Computed values

We ran ωB97X-D3(BJ) on Ru(CH2CHCH2)2 + SiH2Cl2 → Ru(CH2CHCH2)2(SiH2Cl)Cl (gas phase, oxidative addition) and found that its Hirshfeld charge of Ru in the first reactant is 0.36 e, its reacting Si-Cl bond distance in reactant 2 is 2.04 Å, its Mayer's bond order for the reacting silicon-chlorine bond in the second-listed reactant is 1.18 and its Hirshfeld charge at the Si center of the second reactant is 0.35 e.